Calculated properties

When Hf0.5Zr0.5O2 with the tetragonal P42/nmc structure (coherent with the (011) plane of the polar phase at -1% biaxial strain, in its own most stable orientation, one SQS supercell (Hf16Zr16O64)) is calculated with LDA (remark: not checked against measurements), the smallest pseudocubic lattice constant is 5.002 Å, the intermediate edge length of the pseudocubic cell is 5.003 Å and the long-axis lattice parameter of the pseudocubic cell is 5.146 Å.
We ran r2SCAN+rVV10 on the tetragonal (P42/nmc) phase of HfO2 doped with Mg on 3.12% of cation sites, with 1.56% of the O sites vacant for charge compensation (coherent with the (001) plane of the polar phase at 0% biaxial strain, in its own most stable orientation, one SQS supercell (Hf31MgO63)) (remark: not checked against measurements; the tetragonal cell is distorted, and is tetragonal only on average; the atoms moved further after the cell was relaxed, which leaves some stress) and found that its smallest pseudocubic lattice constant is 5.015 Å, its intermediate edge length of the pseudocubic cell is 5.067 Å and its long-axis lattice parameter of the pseudocubic cell is 5.223 Å.
When tetragonal (P42/nmc) HfO2 with Nd on 6.25% of the cation sites and compensating vacancies on 1.56% of the O sites (stress-free, one quasi-random Hf30Nd2O63 cell) is calculated with HSE06 (remark: not checked against measurements; the tetragonal cell is distorted, and is tetragonal only on average), the smallest pseudocubic lattice constant is 5.115 Å, the intermediate edge length of the pseudocubic cell is 5.119 Å and the long-axis lattice parameter of the pseudocubic cell is 5.162 Å.
When the tetragonal (P42/nmc) phase of ZrO2 doped with Zn on 3.12% of cation sites, with 1.56% of the O sites vacant for charge compensation (coherent with the (111) plane of the polar phase at +2% biaxial strain, in its own most stable orientation, one SQS supercell (Zr31ZnO63)) is calculated with LDA (remark: not checked against measurements; the tetragonal cell is distorted, and is tetragonal only on average), the smallest pseudocubic lattice constant is 5.069 Å, the intermediate edge length of the pseudocubic cell is 5.071 Å and the long-axis lattice parameter of the pseudocubic cell is 5.163 Å.